Calculated properties

amorphous Al₂O₃ with 7.2 OH per 100 Å² of surface, reaction Mo(CO)6 → Mo(CO)5* + CO at a full inhibitor layer of 1-octanethiol (bound by OctSH + OH* → C8H17S* + H2O; 4.5 per nm²), less one molecule per cell,, surface cell area 1.11 nm² by r²SCAN+rVV10 (remark: not checked against measurements; from a constrained structure, not a true saddle; one patch of a glass that a learned potential made; the slab has a lower form) → transition-state energy referenced to the reactants at infinite separation 3.81 eV, activation barrier from the adsorbed state 4.29 eV
W at the Ru(0001)/TiN(111) coincidence interface with Ti-terminated TiN, area per solute 1.01 nm², supercell with 16:13 surface cells, rotation angle 13.9°, in-plane strains in TiN of 0.3% and 0.3% by r2SCAN (remark: this method missed its lab check; an idealized interface, with no sites tried inside the TiN; the conductor would break within itself first) → Rice-Wang change in work of separation per solute atom, solute on the Ru fracture surface (negative if embrittling) -0.32 eV, Δ(2γ_int), solute on the Ru fracture surface -0.05 J/m2
reaction GeCl₂(OH)₂(g) + e⁻ → GeCl₂(OH)⁺(g) + OH⁻(g) + e⁻ by CCSD(T)//ωB97X-D3(BJ) (remark: not checked against measurements) → thermodynamic threshold (T = 0 K) 10.79 eV
low-density non-crystalline InGaZnO₄ (mass density 5.24 g/cm³), O atom (bonded to 1 In and 2 Zn at 1.87 to 2.02 Å), defect-free, melt-quenched sample 3 by r2SCAN (remark: such values missed their lab check; a learned potential made the glass) → ¹⁷O quadrupolar coupling constant C_Q 5.31 MHz, quadrupolar asymmetry parameter η_Q 0.56